Simulation summary

| Crystal | Space group | Case | Theory | Result | expt. |
|---|---|---|---|---|---|
| LaMg₁₂ | #139 | - | r2SCAN | ρ_calc 2.27 g/cm3; energy relative to competing phases -2 meV atom⁻¹; cohesive energy 1.95 eV per atom; density of states at the Fermi level 0.37 per eV per atom | - |
| AgMo₂SbO₈ | #12 | - | r2SCAN+rVV10 | ρ_calc 5.85 g/cm3; energy relative to competing phases 58 meV atom⁻¹; cohesive energy 5.13 eV per atom | - |
| TaPt₁₂In₃ | #123 | - | r2SCAN | ρ_calc 18.56 g/cm3; energy relative to competing phases 0 meV atom⁻¹; cohesive energy 5.74 eV per atom; density of states at the Fermi level 0.53 per eV per atom | - |
| Zr₁₉C₁₈O | #148 | - | r2SCAN | ρ_calc 6.59 g/cm3; energy relative to competing phases -8 meV atom⁻¹; cohesive energy 7.65 eV per atom; density of states at the Fermi level 0.15 per eV per atom | - |
| Ho2MgSi2 | P4/mbm | - | r2SCAN | ρ_calc 6.42 g/cm3; energy relative to competing phases -51 meV atom⁻¹; density of states at the Fermi level 0.28 per eV per atom | - |
| Li₅Nb₆O₁₈ | #1 | - | r2SCAN | ρ_calc 4.57 g/cm3; energy relative to competing phases 54 meV atom⁻¹; cohesive energy 6.08 eV per atom | - |
| Ca₈TaMo₁₅O₃₂ | #5 | - | r2SCAN+U | ρ_calc 5.76 g/cm3; energy relative to competing phases 77 meV atom⁻¹ | - |
| ScMoO₃ | #148 | - | r2SCAN+U | ρ_calc 5.27 g/cm3; energy relative to competing phases 22 meV atom⁻¹ | - |
| MgPd₂Si | #63 | - | r2SCAN | ρ_calc 7.21 g/cm3; energy relative to competing phases -4 meV atom⁻¹; cohesive energy 4.33 eV per atom; density of states at the Fermi level 0.28 per eV per atom | - |
| CuCdF₄ | #140 | - | r2SCAN+rVV10 | ρ_calc 5.80 g/cm3; energy relative to competing phases -12 meV atom⁻¹; cohesive energy 3.68 eV per atom | - |
| Pd₆Ag₂S | #225 | - | HSE06 | ρ_calc 10.21 g/cm3; energy relative to competing phases -33 meV atom⁻¹ | - |
| magnesium indium sulfide | #91 | - | r2SCAN+rVV10 | ρ_calc 4.12 g/cm3; energy relative to competing phases -6 meV atom⁻¹; cohesive energy 3.83 eV per atom | MgIn2S4 (spinel, Fd-3m): density = 4.132 g/cm³ (X-ray density) |
| Sr3Ga2O6 | C2/m | - | r2SCAN | ρ_calc 5.36 g/cm3; energy relative to competing phases 86 meV atom⁻¹; cohesive energy 5.11 eV per atom | - |
| Ta₃Ge₂ | #127 | - | r2SCAN | ρ_calc 13.87 g/cm3; energy relative to competing phases 77 meV atom⁻¹; cohesive energy 6.65 eV per atom; density of states at the Fermi level 0.53 per eV per atom | - |
| BiTe₂ | #12 | - | r2SCAN+rVV10 | ρ_calc 7.28 g/cm3; energy relative to competing phases 49 meV atom⁻¹; cohesive energy 2.67 eV per atom | - |
| BiZn₄Cr₃(P₂O₇)₄ | #1 | - | r2SCAN+U | ρ_calc 4.34 g/cm3; energy relative to competing phases 74 meV atom⁻¹ | - |
| germanium | - | - | LDA | ρ_calc 5.43 g/cm3; energy relative to competing phases 0 meV atom⁻¹; density of states at the Fermi level 0.01 per eV per atom | density = 5.323 g/cm³ (diamond cubic, 293 K) |
| Ba₇Al₄Ge₉ | #42 | - | r2SCAN | ρ_calc 4.91 g/cm3; energy relative to competing phases 2 meV atom⁻¹; cohesive energy 3.80 eV per atom; density of states at the Fermi level 0.37 per eV per atom | - |
| Li₂V₂Si₂O₉ | #60 | - | r2SCAN+U | ρ_calc 3.48 g/cm3; energy relative to competing phases 28 meV atom⁻¹ | - |
| SrCa4O5 | C2/m | - | r2SCAN+rVV10 | ρ_calc 3.81 g/cm3; energy relative to competing phases 21 meV atom⁻¹; cohesive energy 5.71 eV per atom | - |
| bismuth nickel manganese oxide | #15 | - | r2SCAN+U+rVV10 | ρ_calc 8.99 g/cm3; energy relative to competing phases -1 meV atom⁻¹ | - |
| BaTm2O4 | Cmcm | - | r2SCAN | ρ_calc 8.47 g/cm3; energy relative to competing phases 48 meV atom⁻¹ | - |
| Nb3Ga2 | P4/mbm | no spin | r2SCAN | ρ_calc 8.30 g/cm3; cohesive energy 5.44 eV per atom; density of states at the Fermi level 0.367 per eV per atom | - |
| Y₄GaN₃ | #194 | - | r2SCAN+rVV10 | ρ_calc 5.69 g/cm3; energy relative to competing phases 84 meV atom⁻¹; cohesive energy 5.99 eV per atom; density of states at the Fermi level 0.22 per eV per atom | - |
| L12 zirconium trialuminide | #221 | - | r2SCAN | ρ_calc 4.20 g/cm3; energy relative to competing phases 24 meV atom⁻¹; cohesive energy 4.62 eV per atom; density of states at the Fermi level 0.42 per eV per atom | ZrAl3 (tetragonal, I4/mmm): density = 4.1 g/cm³ |
| Zr₃GeN | #63 | - | r2SCAN | ρ_calc 7.09 g/cm3; energy relative to competing phases -39 meV atom⁻¹; cohesive energy 6.44 eV per atom; density of states at the Fermi level 0.43 per eV per atom | - |
| Sc₃VO₆ | #148 | - | r2SCAN | ρ_calc 4.08 g/cm3; energy relative to competing phases 10 meV atom⁻¹; cohesive energy 6.93 eV per atom | - |
| Rb₂TeSe₄ | #12 | - | r2SCAN | ρ_calc 4.38 g/cm3; energy relative to competing phases -17 meV atom⁻¹; cohesive energy 2.73 eV per atom | - |
| K₃AuTe | #62 | - | r2SCAN | ρ_calc 3.20 g/cm3; energy relative to competing phases 130 meV atom⁻¹; cohesive energy 2.39 eV per atom | - |
| Co3Ge5Si | C2/m | - | r2SCAN | ρ_calc 6.46 g/cm3; energy relative to competing phases 209 meV atom⁻¹; cohesive energy 4.19 eV per atom; density of states at the Fermi level 0.30 per eV per atom | - |
| RbLaI₄ | #15 | - | r2SCAN+rVV10 | ρ_calc 3.42 g/cm3; energy relative to competing phases 108 meV atom⁻¹; cohesive energy 3.46 eV per atom | - |
| LiGe3SbTe5 | R3m | - | r2SCAN+rVV10 | ρ_calc 5.96 g/cm3; energy relative to competing phases 33 meV atom⁻¹; cohesive energy 3.11 eV per atom | - |